Relaxed structures from a DFT study of these cases:
- an O vacancy with added N near the interface of amorphous Al2O3 on bixbyite In2O3(001)
- an O vacancy near the interface of amorphous Al2O3 on bixbyite In2O3(001)

They can include metastable forms and reference structures, such as a clean host or a free molecule. Learned potentials proposed many of the starting structures, and made any amorphous part.

A periodic cell (Al44In48NO137, charge +3), relaxed in r2SCAN:
230
Lattice="10.1571 0 0 0 10.1571 0 0 0 26.5713" pbc="T T T"
O 9.454 3.26 0.019
O 6.4 4.07 0.075
O 1.834 4.406 0.178
O 3.785 9.557 0.329
In 2.641 7.868 0.993
In 0.136 9.857 1.047
In 7.764 2.71 1.126
In 0.015 4.948 1.131
In 7.564 7.769 1.132
In 5.224 0.596 1.249
In 2.639 2.779 1.235
In 5.307 5.486 1.254
O 9.259 1.257 2.083
O 1.174 6.458 2.105
O 6.258 9.115 2.122
O 4.133 4.076 2.198
O 3.969 6.84 2.332
O 1.654 9.231 2.412
O 3.604 1.37 2.547
O 8.658 4.134 2.505
O 6.752 6.362 2.518
O 9.026 8.673 2.46
O 6.44 1.765 2.629
O 1.302 3.67 2.658
In 7.779 0.14 3.317
In 2.617 5.274 3.309
In 0.436 7.786 3.638
In 9.922 2.688 3.681
In 5.484 7.791 3.671
In 4.865 2.72 3.756
In 2.619 0.187 4.003
In 7.745 5.25 4.07
O 1.307 1.739 4.838
O 6.397 3.699 4.848
O 9.072 6.833 4.806
O 3.968 8.759 4.76
O 8.699 1.286 4.876
O 3.614 4.169 4.904
O 1.689 6.385 4.866
O 6.756 9.218 4.858
O 6.287 6.466 5.243
O 1.211 9.134 5.21
O 4.068 1.366 5.281
O 9.169 4.052 5.269
In 0.121 0.523 6.222
In 2.653 2.728 6.224
In 7.746 2.718 6.231
In 5.19 4.921 6.238
In 0.128 5.604 6.207
In 2.641 7.804 6.198
In 7.728 7.807 6.206
In 5.202 9.998 6.201
O 6.311 1.384 7.218
O 1.23 4.069 7.22
O 4.071 6.465 7.194
O 9.156 9.15 7.19
O 1.691 1.302 7.596
O 6.776 4.145 7.592
O 8.712 6.385 7.569
O 1.32 6.838 7.639
O 6.396 8.783 7.635
O 3.624 9.226 7.551
O 9.083 1.763 7.67
O 4.002 3.683 7.681
In 7.73 0.197 8.405
In 2.656 5.263 8.401
In 4.845 7.815 8.723
In 9.938 7.807 8.729
In 0.479 2.723 8.769
In 5.561 2.726 8.774
In 2.68 0.187 9.097
In 7.766 5.261 9.096
O 6.395 6.842 9.83
O 4.03 1.754 9.941
O 1.317 8.767 9.886
O 8.716 9.249 9.945
O 6.787 1.295 10.019
O 9.111 3.688 9.951
O 1.72 4.156 9.995
O 3.608 6.389 9.956
O 4.091 9.155 10.348
O 1.267 1.388 10.369
O 6.365 4.07 10.361
O 9.19 6.468 10.359
In 5.199 5.62 11.224
In 7.717 7.843 11.22
In 5.198 0.539 11.337
In 2.705 2.713 11.315
In 7.765 2.733 11.323
In 0.159 4.919 11.296
In 2.655 7.806 11.272
In 0.129 10.013 11.262
O 9.207 1.402 12.349
O 4.153 4.075 12.262
O 6.311 9.163 12.317
O 1.217 6.426 12.427
O 6.775 6.417 12.544
O 1.674 9.19 12.645
O 1.389 3.676 12.729
O 3.982 6.848 12.685
O 9.07 8.813 12.672
O 3.669 1.303 12.808
O 6.456 1.81 12.805
O 8.82 4.134 12.799
In 7.75 0.182 13.444
In 2.728 5.259 13.479
In 10.116 2.679 13.832
In 5.513 7.739 13.804
In 0.379 7.79 13.788
In 4.901 2.818 13.861
In 7.814 5.423 14.055
In 2.701 10.153 14.189
O 8.85 7.057 14.883
O 1.285 1.451 15.004
O 3.49 3.949 14.964
O 4.254 8.99 14.958
O 6.774 3.645 15.094
O 6.868 9.199 15.094
O 8.834 1.147 15.173
O 6.127 6.226 15.203
O 2.249 6.231 15.35
O 1.208 8.904 15.416
O 5.045 1.502 15.552
O 9.385 3.751 15.758
Al 8.011 2.586 15.873
Al 8.013 8.17 16.023
Al 5.362 9.929 15.972
Al 0.135 0.149 16.073
N 3.834 1.108 16.332
Al 6.168 4.886 16.297
Al 3.109 4.934 16.447
Al 2.018 2.186 16.527
Al 1.754 7.282 16.704
O 1.645 3.9 16.944
O 9.257 9.08 16.927
Al 0.026 4.687 17.101
O 4.767 4.421 17.185
O 0.158 6.481 17.255
O 0.868 1.089 17.423
O 3.593 2.099 17.399
O 7.351 2.165 17.445
O 7.182 7.591 17.439
O 7.546 4.905 17.456
O 5.98 9.866 17.567
O 2.933 6.236 17.74
O 1.578 8.484 18.04
Al 9.983 8.07 18.374
Al 4.699 3.218 18.517
Al 7.697 6.325 18.5
Al 7.824 3.427 18.63
Al 6.738 0.864 18.672
O 9.5 4.082 18.716
Al 6.076 8.389 18.739
Al 0.897 0.632 19.151
O 4.448 8.487 19.26
Al 2.779 8.722 19.338
O 5.208 1.703 19.438
O 6.334 3.935 19.498
Al 3.021 5.859 19.474
O 6.354 6.677 19.543
O 3.652 4.106 19.602
O 9.009 6.96 19.556
O 9.918 9.449 19.6
O 2.556 0.297 19.661
O 7.138 9.564 19.659
O 7.833 1.941 19.829
O 0.323 2.018 19.998
Al 0.489 3.777 20.064
O 1.457 5.189 20.1
O 2.337 7.397 20.427
Al 3.99 0.86 20.727
Al 5.931 5.378 20.69
Al 8.506 9.426 20.729
Al 6.338 2.515 20.918
O 4.255 6.056 21.029
Al 9.056 2.082 21.291
Al 3.698 3.983 21.43
Al 8.629 6.604 21.359
O 3.084 2.272 21.578
O 5.551 1.114 21.744
O 7.403 5.429 21.673
Al 1.62 6.176 21.707
O 0.054 3.436 21.839
O 5.41 3.884 21.777
O 3.641 9.498 21.79
O 9.102 0.426 21.939
O 7.935 8.166 21.85
Al 3.883 7.678 21.964
O 7.672 2.802 22.094
O 10.073 6.061 22.185
O 2.358 4.559 22.428
Al 1.625 2.813 22.63
O 2.446 7.236 22.919
O 1.349 1.021 22.969
Al 6.995 4.101 23.143
Al 2.872 0.115 23.157
O 5.19 7.617 23.288
Al 10.058 0.091 23.425
Al 6.899 8.217 23.359
Al 5.701 1.143 23.492
Al 10.077 4.852 23.606
O 0.08 8.59 23.935
O 6.827 9.939 23.993
O 4.047 1.015 24.104
O 6.144 5.324 24.135
O 6.154 2.69 24.176
O 0.963 3.393 24.239
O 8.464 4.585 24.188
O 7.936 7.305 24.431
Al 1.747 7.8 24.537
O 2.48 9.413 24.596
O 0.839 6.031 24.668
O 9.339 1.072 24.752
Al 4.833 6.355 24.776
O 3.996 4.602 25.091
Al 2.334 5.189 25.314
Al 7.472 5.731 25.289
Al 7.832 0.309 25.396
Al 9.445 7.728 25.385
Al 0.271 2.338 25.514
Al 5.186 3.315 25.517
O 3.146 6.871 25.5
Al 3.169 0.551 25.712
O 5.975 6.727 26.222
O 0.866 8.166 26.323
O 8.567 9.114 26.285
O 1.532 1.317 26.362
O 4.167 2.075 26.415
O 6.875 1.152 26.536
O 8.766 6.324 26.56

A periodic cell (Al44In48NO137, charge +5), relaxed in r2SCAN:
230
Lattice="10.1571 0 0 0 10.1571 0 0 0 26.5713" pbc="T T T"
O 9.453 3.296 0.024
O 8.795 6.369 0.003
O 6.434 4.103 0.079
O 1.847 4.437 0.187
O 3.8 9.563 0.309
In 2.652 7.884 0.999
In 7.773 2.73 1.141
In 0.028 4.968 1.146
In 7.576 7.793 1.147
In 0.151 9.884 1.06
In 5.231 0.602 1.244
In 2.648 2.798 1.238
In 5.331 5.489 1.282
O 9.26 1.276 2.072
O 1.191 6.478 2.096
O 6.262 9.129 2.117
O 4.148 4.075 2.195
O 3.978 6.843 2.323
O 1.664 9.239 2.403
O 3.608 1.371 2.531
O 8.67 4.148 2.506
O 6.772 6.378 2.526
O 9.039 8.693 2.459
O 6.446 1.769 2.621
O 1.308 3.681 2.656
In 7.779 0.146 3.309
In 2.629 5.277 3.296
In 0.437 7.784 3.628
In 4.865 2.709 3.747
In 9.93 2.689 3.67
In 5.49 7.79 3.66
In 2.625 0.181 3.987
In 7.744 5.241 4.067
O 3.967 8.745 4.744
O 1.305 1.723 4.817
O 6.396 3.688 4.832
O 9.076 6.817 4.788
O 6.759 9.208 4.843
O 8.704 1.274 4.862
O 3.608 4.156 4.893
O 1.687 6.367 4.851
O 6.279 6.453 5.235
O 1.217 9.117 5.194
O 4.064 1.352 5.267
O 9.165 4.031 5.261
In 0.117 0.497 6.188
In 2.644 2.708 6.194
In 7.742 2.694 6.201
In 5.182 4.902 6.211
In 0.131 5.576 6.172
In 2.638 7.779 6.167
In 7.725 7.786 6.171
In 5.198 9.975 6.168
O 6.306 1.353 7.18
O 1.216 4.035 7.209
O 4.056 6.431 7.173
O 9.159 9.117 7.158
O 8.703 6.349 7.537
O 3.624 9.193 7.528
O 1.683 1.269 7.569
O 6.757 4.106 7.566
O 1.318 6.801 7.612
O 6.391 8.75 7.609
O 9.069 1.726 7.652
O 3.981 3.654 7.667
In 7.725 0.154 8.348
In 2.636 5.224 8.366
In 0.471 2.675 8.728
In 5.535 2.678 8.713
In 4.84 7.778 8.67
In 9.925 7.751 8.672
In 2.672 0.141 9.049
In 7.756 5.221 9.041
O 6.374 6.794 9.792
O 1.317 8.689 9.848
O 4.02 1.699 9.914
O 9.101 3.652 9.906
O 3.591 6.342 9.922
O 8.693 9.177 9.893
O 6.759 1.226 9.965
O 1.702 4.11 9.998
O 1.269 1.319 10.338
O 6.342 4.023 10.316
O 9.176 6.412 10.339
O 4.075 9.095 10.331
In 5.17 5.57 11.143
In 7.735 2.68 11.207
In 2.648 7.736 11.227
In 7.704 7.784 11.153
In 0.123 9.905 11.16
In 5.189 0.477 11.267
In 2.683 2.652 11.258
In 0.137 4.856 11.261
O 9.149 1.278 12.11
O 4.107 4.041 12.177
O 6.295 9.11 12.304
O 1.223 6.323 12.399
O 6.748 6.356 12.489
O 9.069 8.713 12.638
O 1.662 9.13 12.63
O 6.428 1.785 12.72
O 3.949 6.792 12.679
O 3.696 1.273 12.824
O 1.397 3.505 12.791
O 8.843 4.045 12.78
In 7.757 0.13 13.329
In 2.715 5.164 13.456
In 10.049 2.406 13.628
In 4.958 2.832 13.711
In 0.39 7.709 13.723
In 5.506 7.655 13.735
In 7.827 5.403 13.954
In 2.741 10.084 14.118
O 8.603 1.372 14.818
O 3.697 3.947 14.918
O 8.973 6.889 14.921
O 4.389 9.025 14.937
O 6.928 3.709 15.122
O 7.081 9.111 15.065
O 1.18 1.146 15.161
O 6.186 6.25 15.199
O 2.204 5.987 15.361
O 1.463 8.588 15.387
O 5.11 1.433 15.752
N 3.804 1.301 15.945
Al 8.072 2.59 15.904
Al 5.66 9.765 15.868
Al 8.151 8.042 16.027
O 9.7 3.387 16.187
Al 6.25 4.904 16.286
Al 3.186 4.828 16.441
Al 1.092 2.344 16.51
Al 0.701 9.789 16.503
Al 1.86 7.184 16.638
O 3.36 1.867 16.905
O 9.396 8.9 16.959
O 1.763 3.868 17.136
O 4.856 4.304 17.16
Al 0.15 4.721 17.343
O 0.316 6.469 17.412
O 7.191 7.596 17.43
O 7.395 2.17 17.477
O 7.632 4.911 17.473
O 5.93 9.903 17.541
O 0.689 1.046 17.616
O 3.045 6.236 17.675
O 1.619 8.66 17.851
Al 7.674 6.337 18.538
Al 10.097 7.972 18.52
Al 6.696 0.909 18.676
Al 7.917 3.415 18.674
Al 4.947 3.48 18.693
Al 6.051 8.398 18.704
O 9.541 4.139 18.885
O 4.378 8.424 19.075
Al 0.844 0.678 19.34
O 5.133 1.808 19.335
Al 2.764 8.81 19.283
Al 3.058 6.025 19.451
O 6.304 6.709 19.53
O 6.462 4.012 19.561
O 8.986 6.946 19.593
O 7.098 9.592 19.64
O 2.557 0.374 19.656
O 3.845 4.364 19.654
O 9.944 9.415 19.679
O 7.807 1.951 19.883
O 0.291 2.078 20.134
Al 0.512 3.832 20.236
O 1.602 5.135 20.153
O 2.057 7.454 20.166
Al 3.972 0.989 20.731
Al 8.461 9.479 20.748
Al 5.88 5.526 20.786
Al 6.375 2.638 20.978
O 4.212 6.32 21.09
Al 9.052 2.131 21.392
Al 8.625 6.661 21.415
O 3.046 2.396 21.517
Al 3.662 4.092 21.456
O 5.535 1.24 21.714
O 7.366 5.531 21.732
Al 1.638 6.274 21.683
O 5.38 4.007 21.778
O 3.68 9.562 21.755
O 7.905 8.222 21.863
O 9.08 0.463 21.968
O 0.067 3.493 21.974
O 7.685 2.912 22.13
O 10.095 6.09 22.149
Al 3.975 7.798 22.153
O 2.382 4.657 22.518
Al 1.667 2.862 22.714
O 2.408 7.401 22.84
O 1.364 1.055 22.934
Al 2.866 0.129 23.154
Al 7.016 4.188 23.208
Al 10.073 0.128 23.445
O 5.223 7.71 23.413
Al 6.933 8.286 23.42
Al 5.696 1.208 23.491
Al 10.114 4.882 23.608
O 0.079 8.629 23.938
O 6.843 10.021 23.98
O 4.032 1.068 24.062
O 6.143 2.759 24.162
O 8.496 4.646 24.204
O 6.165 5.401 24.169
O 1.029 3.43 24.305
O 7.961 7.35 24.454
Al 1.74 7.831 24.548
O 0.88 6.067 24.634
O 2.49 9.442 24.59
O 9.358 1.13 24.747
Al 4.858 6.385 24.87
O 4.037 4.636 25.157
Al 2.351 5.195 25.308
Al 7.501 5.777 25.332
Al 7.849 0.372 25.405
Al 9.454 7.783 25.414
O 3.156 6.899 25.46
Al 0.292 2.372 25.554
Al 5.207 3.33 25.556
Al 3.176 0.576 25.718
O 6.005 6.766 26.272
O 0.885 8.194 26.313
O 8.578 9.172 26.291
O 1.541 1.329 26.372
O 4.172 2.083 26.404
O 6.859 1.212 26.512

A periodic cell (Al44In48NO137, charge +4, net moment 1 μB), relaxed in r2SCAN:
230
Lattice="10.1571 0 0 0 10.1571 0 0 0 26.5713" pbc="T T T"
O 9.452 3.293 0.023
O 6.425 4.094 0.085
O 1.846 4.438 0.182
O 3.799 9.563 0.313
In 2.651 7.878 0.996
In 7.773 2.727 1.142
In 0.028 4.967 1.142
In 7.575 7.791 1.144
In 0.15 9.88 1.059
In 5.231 0.601 1.248
In 2.648 2.799 1.237
In 5.329 5.489 1.278
O 9.262 1.273 2.073
O 1.19 6.475 2.098
O 6.263 9.126 2.118
O 4.148 4.075 2.198
O 3.979 6.842 2.324
O 1.665 9.236 2.403
O 3.608 1.372 2.534
O 8.671 4.146 2.506
O 6.773 6.374 2.524
O 9.04 8.688 2.459
O 6.447 1.766 2.625
O 1.308 3.681 2.654
In 7.782 0.143 3.314
In 2.63 5.275 3.303
In 0.441 7.783 3.634
In 9.934 2.686 3.675
In 5.495 7.786 3.666
In 4.867 2.708 3.753
In 2.63 0.178 3.992
In 7.748 5.239 4.071
O 3.971 8.742 4.746
O 1.312 1.722 4.819
O 6.402 3.685 4.833
O 9.081 6.815 4.792
O 6.764 9.203 4.846
O 8.71 1.272 4.863
O 3.613 4.153 4.896
O 1.691 6.367 4.854
O 6.286 6.45 5.237
O 1.223 9.116 5.196
O 4.071 1.347 5.269
O 9.172 4.031 5.261
In 0.125 0.496 6.199
In 2.652 2.704 6.207
In 7.75 2.693 6.211
In 5.19 4.899 6.223
In 0.136 5.574 6.186
In 2.646 7.776 6.179
In 7.732 7.782 6.185
In 5.204 9.972 6.18
O 6.318 1.351 7.18
O 1.225 4.032 7.215
O 4.064 6.43 7.176
O 9.168 9.113 7.162
O 8.711 6.346 7.543
O 3.631 9.189 7.53
O 1.694 1.264 7.571
O 6.77 4.107 7.566
O 1.324 6.798 7.617
O 6.397 8.747 7.614
O 9.083 1.725 7.652
O 3.995 3.652 7.666
In 7.737 0.153 8.364
In 2.646 5.219 8.384
In 0.483 2.67 8.749
In 5.55 2.675 8.727
In 9.936 7.749 8.694
In 4.849 7.772 8.69
In 2.683 0.138 9.062
In 7.769 5.216 9.059
O 6.387 6.786 9.799
O 4.028 1.698 9.904
O 9.111 3.645 9.915
O 3.604 6.338 9.926
O 1.33 8.689 9.859
O 8.712 9.174 9.899
O 6.774 1.231 9.962
O 1.714 4.099 10.005
O 1.281 1.315 10.339
O 6.358 4.019 10.314
O 9.193 6.403 10.344
O 4.088 9.095 10.328
In 7.747 2.678 11.237
In 5.18 5.55 11.168
In 2.665 7.739 11.245
In 7.718 7.78 11.167
In 0.14 9.908 11.191
In 5.197 0.484 11.281
In 2.7 2.641 11.287
In 0.151 4.841 11.286
O 9.172 1.287 12.136
O 4.131 4.01 12.2
O 6.313 9.102 12.281
O 1.236 6.326 12.399
O 6.771 6.344 12.493
O 9.082 8.716 12.643
O 1.683 9.126 12.647
O 6.424 1.78 12.707
O 3.976 6.778 12.664
O 3.684 1.253 12.793
O 1.4 3.509 12.802
O 8.854 4.041 12.788
In 7.75 0.135 13.339
In 2.731 5.172 13.461
In 10.063 2.409 13.691
In 5.532 7.648 13.741
In 0.403 7.708 13.738
In 4.942 2.771 13.792
In 7.843 5.394 13.973
In 2.764 10.08 14.157
O 8.587 1.355 14.831
O 3.734 4.038 14.922
O 8.963 6.916 14.914
O 4.386 8.943 14.913
O 1.137 1.136 15.145
O 6.949 3.709 15.129
O 7.035 9.129 15.058
O 6.223 6.256 15.211
O 2.169 6.006 15.366
O 1.438 8.6 15.405
O 5.091 1.42 15.576
Al 5.586 9.83 15.842
N 3.719 1.132 15.914
Al 8.1 2.59 15.912
Al 8.111 8.066 16.007
O 9.729 3.396 16.142
Al 6.246 4.895 16.279
Al 1.335 2.327 16.532
Al 3.179 4.855 16.452
Al 0.655 9.845 16.456
Al 1.828 7.2 16.646
O 3.231 1.982 16.74
O 9.364 8.937 16.934
O 1.753 3.937 17.185
O 4.854 4.343 17.179
Al 0.125 4.714 17.308
O 0.274 6.477 17.404
O 7.197 7.608 17.435
O 7.389 2.177 17.476
O 7.626 4.911 17.476
O 5.918 9.899 17.521
O 0.704 1.067 17.605
O 3.038 6.275 17.685
O 1.584 8.654 17.873
Al 7.67 6.341 18.527
Al 10.047 8.003 18.474
Al 6.68 0.905 18.646
Al 7.904 3.42 18.669
Al 4.918 3.465 18.675
Al 6.04 8.41 18.684
O 9.527 4.141 18.878
O 4.386 8.461 19.132
Al 0.839 0.678 19.317
O 5.123 1.802 19.333
Al 2.753 8.804 19.273
Al 3.046 6.014 19.451
O 6.295 6.705 19.518
O 6.441 4.003 19.56
O 8.974 6.963 19.588
O 7.086 9.6 19.63
O 2.539 0.362 19.677
O 3.829 4.35 19.657
O 9.919 9.429 19.664
O 7.803 1.952 19.88
O 0.295 2.075 20.134
Al 0.508 3.831 20.211
O 1.589 5.144 20.162
O 2.099 7.455 20.208
Al 3.964 0.977 20.721
Al 8.447 9.489 20.734
Al 5.882 5.513 20.765
Al 6.369 2.628 20.963
O 4.219 6.291 21.101
Al 9.046 2.133 21.374
Al 8.619 6.669 21.396
O 3.049 2.397 21.526
Al 3.665 4.101 21.462
O 5.53 1.236 21.712
O 7.365 5.533 21.723
Al 1.632 6.282 21.678
O 5.385 4 21.786
O 3.682 9.566 21.774
O 7.897 8.229 21.858
O 9.073 0.466 21.964
O 0.062 3.503 21.964
O 7.679 2.906 22.125
O 10.087 6.106 22.149
Al 3.966 7.794 22.128
O 2.377 4.659 22.525
Al 1.661 2.866 22.701
O 1.36 1.059 22.943
O 2.412 7.393 22.851
Al 2.865 0.135 23.158
Al 7.004 4.188 23.189
Al 10.065 0.131 23.435
O 5.215 7.706 23.405
Al 6.924 8.285 23.408
Al 5.692 1.208 23.483
Al 10.106 4.884 23.588
O 0.079 8.634 23.938
O 6.837 10.018 23.981
O 4.032 1.069 24.072
O 6.144 2.754 24.165
O 8.49 4.647 24.194
O 6.16 5.396 24.168
O 1.024 3.433 24.301
O 7.955 7.355 24.449
Al 1.741 7.831 24.543
O 0.867 6.069 24.634
O 2.488 9.444 24.595
O 9.354 1.127 24.747
Al 4.851 6.385 24.858
O 4.03 4.632 25.15
Al 2.34 5.187 25.293
Al 7.5 5.779 25.317
Al 7.845 0.367 25.401
Al 9.454 7.78 25.405
Al 0.289 2.372 25.547
O 3.149 6.894 25.462
Al 5.203 3.33 25.551
Al 3.176 0.576 25.719
O 6.001 6.763 26.267
O 0.881 8.193 26.314
O 8.576 9.168 26.289
O 1.54 1.332 26.372
O 4.172 2.083 26.41
O 6.862 1.204 26.518
O 8.791 6.366 26.568

A periodic cell (Al44In48NO137, charge +5), relaxed in HSE06:
230
Lattice="10.1571 0 0 0 10.1571 0 0 0 26.5713" pbc="T T T"
O 9.447 3.29 0.035
O 8.802 6.387 0.003
O 6.398 4.067 0.134
O 1.836 4.42 0.178
O 3.792 9.574 0.328
In 2.651 7.895 1.014
In 0.145 9.886 1.083
In 5.232 0.6 1.25
In 7.77 2.723 1.151
In 2.654 2.801 1.244
In 0.03 4.956 1.15
In 7.584 7.793 1.163
In 5.334 5.487 1.294
O 9.255 1.273 2.089
O 1.183 6.469 2.106
O 6.265 9.126 2.123
O 4.136 4.085 2.212
O 3.976 6.843 2.322
O 1.656 9.236 2.414
O 3.607 1.375 2.539
O 8.672 4.146 2.512
O 6.768 6.38 2.533
O 9.037 8.697 2.476
O 6.439 1.759 2.629
O 1.307 3.676 2.657
In 7.773 0.149 3.319
In 2.62 5.274 3.302
In 0.434 7.778 3.634
In 4.859 2.71 3.75
In 9.929 2.69 3.675
In 5.487 7.793 3.663
In 2.623 0.183 3.992
In 7.742 5.239 4.069
O 3.966 8.746 4.748
O 1.301 1.719 4.823
O 6.39 3.69 4.833
O 9.073 6.812 4.795
O 6.753 9.207 4.847
O 8.703 1.278 4.866
O 3.606 4.151 4.9
O 1.683 6.366 4.854
O 6.277 6.452 5.234
O 1.217 9.117 5.194
O 4.059 1.351 5.269
O 9.158 4.033 5.264
In 0.112 0.496 6.186
In 2.64 2.707 6.196
In 7.736 2.695 6.2
In 5.176 4.904 6.208
In 0.125 5.576 6.175
In 2.634 7.779 6.166
In 7.719 7.785 6.17
In 5.192 9.976 6.168
O 6.303 1.353 7.18
O 1.216 4.038 7.209
O 4.05 6.431 7.173
O 9.151 9.118 7.156
O 8.698 6.353 7.539
O 3.618 9.191 7.529
O 1.675 1.272 7.57
O 9.064 1.723 7.647
O 6.748 4.106 7.564
O 1.31 6.8 7.609
O 6.383 8.753 7.604
O 3.975 3.659 7.666
In 7.719 0.154 8.341
In 2.631 5.226 8.362
In 0.459 2.679 8.719
In 5.526 2.679 8.706
In 4.834 7.779 8.664
In 9.919 7.754 8.667
In 2.664 0.141 9.043
In 7.744 5.226 9.034
O 6.366 6.798 9.792
O 4.011 1.697 9.911
O 9.091 3.658 9.898
O 3.585 6.345 9.917
O 1.308 8.692 9.85
O 8.687 9.176 9.885
O 6.747 1.23 9.955
O 1.682 4.112 9.992
O 1.26 1.317 10.327
O 6.334 4.028 10.306
O 9.164 6.416 10.33
O 4.067 9.098 10.322
In 5.162 5.572 11.134
In 7.699 7.787 11.148
In 2.666 2.654 11.241
In 7.725 2.682 11.188
In 0.126 4.867 11.248
In 2.647 7.74 11.22
In 0.114 9.908 11.151
In 5.184 0.475 11.255
O 9.135 1.284 12.098
O 4.084 4.044 12.155
O 6.296 9.117 12.302
O 1.215 6.321 12.4
O 6.741 6.362 12.484
O 9.068 8.729 12.624
O 1.663 9.126 12.627
O 6.417 1.796 12.705
O 3.946 6.789 12.668
O 3.687 1.262 12.81
O 1.395 3.494 12.791
O 8.843 4.066 12.763
In 7.751 0.14 13.323
In 2.707 5.165 13.45
In 10.027 2.423 13.605
In 4.928 2.823 13.671
In 0.382 7.72 13.708
In 5.5 7.651 13.724
In 7.824 5.411 13.945
In 2.74 10.076 14.112
O 8.597 1.404 14.791
O 3.729 3.965 14.896
O 8.968 6.901 14.894
O 4.402 9.028 14.917
O 6.96 3.735 15.125
O 7.093 9.126 15.069
O 1.179 1.117 15.163
O 6.202 6.265 15.196
O 2.212 5.968 15.357
O 1.466 8.565 15.381
O 5.098 1.414 15.745
N 3.814 1.297 15.926
Al 8.079 2.6 15.907
Al 5.665 9.754 15.871
Al 8.15 8.034 16.021
O 9.71 3.371 16.198
Al 6.262 4.915 16.282
Al 3.194 4.816 16.433
Al 1.096 2.322 16.505
Al 0.716 9.769 16.5
Al 1.852 7.159 16.634
O 3.361 1.867 16.868
O 9.405 8.885 16.948
O 1.771 3.85 17.119
O 4.868 4.306 17.154
Al 0.166 4.702 17.345
O 0.309 6.452 17.403
O 7.2 7.595 17.435
O 7.4 2.172 17.479
O 7.637 4.913 17.481
O 5.932 9.9 17.544
O 0.71 1.024 17.613
O 3.035 6.217 17.672
O 1.619 8.637 17.85
Al 7.678 6.335 18.544
Al 10.092 7.965 18.506
Al 6.693 0.913 18.68
Al 7.926 3.414 18.675
Al 4.969 3.491 18.692
Al 6.054 8.396 18.706
O 9.553 4.132 18.886
O 4.375 8.39 19.05
Al 0.851 0.662 19.338
O 5.137 1.818 19.336
Al 2.769 8.792 19.28
Al 3.068 6.027 19.45
O 6.314 6.712 19.538
O 6.478 4.016 19.566
O 8.992 6.942 19.593
O 7.097 9.595 19.642
O 2.563 0.353 19.662
O 3.873 4.381 19.651
O 9.945 9.405 19.67
O 7.806 1.954 19.886
O 0.293 2.065 20.122
Al 0.528 3.817 20.233
O 1.627 5.114 20.164
O 2.068 7.44 20.171
Al 3.967 0.995 20.739
Al 8.468 9.476 20.743
Al 5.88 5.527 20.791
Al 6.376 2.646 20.981
O 4.216 6.321 21.103
Al 9.052 2.128 21.386
Al 3.658 4.1 21.446
Al 8.631 6.656 21.416
O 3.038 2.404 21.504
O 5.527 1.254 21.718
O 7.367 5.534 21.737
Al 1.653 6.263 21.689
O 5.378 4.01 21.776
O 3.689 9.563 21.766
O 7.914 8.221 21.863
O 9.093 0.46 21.963
O 0.072 3.482 21.958
O 7.686 2.909 22.135
O 10.105 6.084 22.148
Al 3.977 7.796 22.164
O 2.386 4.65 22.528
Al 1.663 2.861 22.711
O 2.412 7.4 22.846
O 1.375 1.053 22.941
Al 2.876 0.129 23.164
Al 7.026 4.193 23.215
Al 10.08 0.133 23.449
O 5.232 7.711 23.418
Al 6.934 8.302 23.415
Al 5.696 1.222 23.494
Al 10.131 4.889 23.614
O 0.091 8.638 23.954
O 6.844 10.033 23.981
O 4.037 1.07 24.071
O 6.142 2.769 24.173
O 8.507 4.675 24.203
O 6.179 5.406 24.182
O 1.007 3.422 24.295
O 7.968 7.389 24.461
O 0.904 6.068 24.637
Al 1.747 7.833 24.556
O 2.501 9.443 24.599
O 9.36 1.127 24.752
Al 4.871 6.383 24.886
O 4.048 4.648 25.179
Al 2.367 5.212 25.328
Al 7.521 5.822 25.313
Al 7.851 0.375 25.409
Al 9.461 7.812 25.43
O 3.168 6.906 25.477
Al 0.292 2.376 25.56
Al 5.207 3.328 25.573
Al 3.171 0.58 25.729
O 6.022 6.753 26.284
O 0.892 8.203 26.327
O 8.584 9.186 26.313
O 1.537 1.333 26.383
O 4.164 2.081 26.412
O 6.86 1.204 26.523
